Formula	Symmetry	System	Functional	Remark	Result
RhSn4	I41/acd	r2SCAN structure	DFT-HSE06	-	mean Fermi velocity 7.88 ×10⁵ m/s
low quartz (SiO2)	-	Mg-on-Si substitution (Mg_Si), ground-state configuration in each charge state	DFT-HSE06	not checked against measurements	relaxation volume (charge -2, Fermi level at the valence band top) 15.4 Å³; relaxation volume (charge -2, Fermi level at the conduction band bottom) -18.2 Å³; slope of the formation energy with tensile biaxial strain in the (001) plane (charge -2, Fermi level at the valence band top) -72 meV/%; slope of the formation energy with tensile strain under uniaxial stress along [100] (charge -2, Fermi level at the valence band top, minimum over orientations) -52 meV/%; slope of the formation energy with tensile strain under uniaxial stress along [100] (charge -2, Fermi level at the valence band top, maximum over orientations) 0 meV/%
conversion of adsorbed CCHCH2CHC and adsorbed oxygen into adsorbed CCHCHCHC and adsorbed OH on Ir(111)	-	-	r2SCAN+rVV10//rev-vdW-DF2	not checked against measurements	reaction energy (each species adsorbed separately) 0.42 eV
gaseous [V(NHMe)4]2	-	-	ωB97M-V//PBE0-D3(BJ)	spin-contaminated; a ground state's spin is unsure	ground-state spin multiplicity 1
Si2H6 adsorbed on the Si-terminated (111) face of CoSi2 after preadsorption of 1.8 PF3 species per nm²	-	cell cross-section 1.12 nm^2	RPBE//rev-vdW-DF2	the same calculation in rev-vdW-DF2 missed its lab check on clean surfaces	adsorption energy (negative if bound) 0.19 eV; change in adsorption energy from the clean surface (positive if weaker) 0.00 eV
amorphous-phase InGaZnO4	-	O atom (bonded to 1 In, 2 Ga and 1 Zn; 3.15 Å from the defect) at an O vacancy holding one H (charge +1; as H on metal; the missing O was bonded to 2 In and 1 Ga; nearest metals Ga at 1.9 Å, In at 2.1 Å, In at 2.7 Å, In at 3.5 Å and In at 3.6 Å)	DFT-r2SCAN	not checked against measurements; a learned potential made the glass; without the cell's charged background, about 0.2 eV higher per unit of positive charge; with the core hole its sign may differ	initial-state O 1s binding-energy shift (relative to its element's mean in the defect-free film) 0.10 eV; initial-state O 1s binding-energy shift (relative to the same atom without the defect) 0.16 eV
splitting of adsorbed SiI3 into adsorbed SiI2 and one iodine adatom on the silicon-terminated (210) face of TiSi (axis lengths b < c < a)	-	-	harmonic transition-state theory on RPBE//rev-vdW-DF2	a bond is so stretched that an adsorbate may be little more than its pieces; further bonds break past the saddle	log10 of the backward rate constant in s⁻¹ (300 °C, per site at unit coverages) 9.8
β-Ga2O3	-	Si interstitial defect (Si_i), optimal growth conditions for doping, Si at -2.33 eV on a chemical-potential scale where the pure element is 0	r2SCAN with HSE06 band edges	a lower state may be missing; an unsure finite-size correction; not checked against measurements	formation energy with Fermi level at valence band top (charge +4) -8.31 eV; formation energy with Fermi level in mid gap 0.08 eV
B1 TiC	-	no grain boundaries, completely diffuse surface scattering, orientation average	RPBE + a Boltzmann size-effect model	not checked against measurements; its bulk resistivity comes from a calculation that missed its lab check	thin-film resistivity at 295 K (5 nm thick) 35.8 μΩ cm; thin-film resistivity at 295 K (10 nm thick) 25.4 μΩ cm; thin-film resistivity at 295 K (20 nm thick) 19.6 μΩ cm; thin-film resistivity at 295 K (50 nm thick) 15.9 μΩ cm
4H-SiC	-	Ni interstitial defect (Ni_i), 4H polytype, charge +1, spin 1/2, about Cs symmetry, nucleus: Ni with 4 C at 1.90 to 2.07 Å and 6 Si at 2.22 to 2.37 Å, part of the defect and with the most spin	PBEsol on HSE06 geometries	transition-metal guests' couplings missed their lab check; much of the isotropic part may be the PAW potential's error; the orbital term is left out, and may be large	isotropic ⁶¹Ni hyperfine coupling a 20.8 MHz
BN	F-43m	Frank partial of interstitial type, Burgers vector 1/3⟨111⟩, line along ⟨110⟩, fault plane (111), lowest core structure found, dipole array with cores 12 Å apart	DFT-r2SCAN	not checked against measurements; the cell has little or no gap, so it may not be converged	smallest bond angle (at the B core) 88 degrees; largest bond angle (at the B core) 133 degrees
Ru	Fm-3m, cubic	In_Ru at the (111) intrinsic stacking fault	PBEsol on rescaled r2SCAN geometries (VASP)	not checked against measurements; the reference site may not be converged	segregation energy (on the site nearest the fault plane, negative if bound) 0.739 eV; segregation energy (on the lowest site near the fault, negative if bound) -0.091 eV
wurtzite GaN	-	Al interstitial defect (Al_i), most stable configuration on the diffusion path	DFT-HSE06	a rival form or path lies close; not checked against measurements	lowest principal value of the elastic dipole (positive if it expands the crystal) (charge +1, Fermi level at the valence band top) 11.1 eV; middle principal value of the elastic dipole (positive if it expands the crystal) (charge +1, Fermi level at the valence band top) 18.5 eV; highest principal value of the elastic dipole (positive if it expands the crystal) (charge +1, Fermi level at the valence band top) 35.6 eV
amorphous In-Zn oxide (In:Zn = 1:1)	-	O atom (bonded to 2 In and 2 Zn; to 3 In and 1 Zn without the defect; 2.39 Å from the defect) at an O vacancy (charge 0; the missing O was bonded to 1 In and 3 Zn; nearest metals Zn at 1.5 Å, Zn at 1.7 Å, Zn at 1.7 Å, Zn at 2.7 Å and In at 3.0 Å)	DFT-r2SCAN	such values missed their lab check; a learned potential made the glass; it may ionize in a larger cell; includes a lasting rearrangement of the glass	quadrupole coupling C_Q of ¹⁷O -2.43 MHz; field-gradient asymmetry η 0.44
an isolated pair of neutral Br and Hg atoms	-	lowest electronic state found, classical scattering by the repulsive part of the potential, by centre-of-mass energy	scalar-relativistic CCSD(T)	not checked against measurements	momentum-transfer cross section (at 100 eV) 5.11 Å²; momentum-transfer cross section (at 300 eV) 3.32 Å²; momentum-transfer cross section (at 1000 eV) 1.91 Å²; momentum-transfer cross section (at 3000 eV) 1.04 Å²
ferroelectric o-phase (Pca21) Hf0.5Zr0.5O2 (001) layer between two grounded W (110) contacts	-	8 cation planes thick, ordered alloy, bcc W strained to fit the film, abrupt single-domain model, polarization counted from cubic fluorite, with 1 O added for each outermost cation at its top interface	TASK on r2SCAN+rVV10 geometries	not checked against measurements; such voltages were far off in lab checks, mostly with the wrong sign	built-in voltage (top electron barrier minus bottom, at zero displacement field) 0.11 V